Simulation summary

Al7Ni (C2/m, no. 12), (001)-plane biaxial strain: -2.25% by EAM (force field) -> E_strain 7.110 meV per atom, mean biaxial stress (tension positive) -3.546 GPa